Crystal & System & Functional & Remark & Bader charge of Zn (ground state) [e] & Bader charge of Zn (with the core hole, counting its charge) [e] \\
\hline
clean wurtzite ZnO(10$\bar{1}$0) & surface Zn atom (bonded to 3 O, and to Cl of the adsorbate; 0.1 Å below the adsorbate-free surface's top heavy atom) beside the adsorbed product of the step TiCl3* → TiCl2* + Cl* (earlier: TiCl4 dissociates at its bond to Cl), adsorbate coverage of 0.75 per nm² & r2SCAN on r2SCAN+rVV10 geometries & the product may have lower forms & 1.26 & 1.82 \\